* InNiY [Pnma, #62]: DFT (PBEsol) ΔHf -0.53 eV atom⁻¹
* Nb2TaSr4LiO12 [I4/mmm, #139]: HSE06 hybrid DFT ΔHf -2.99 eV atom⁻¹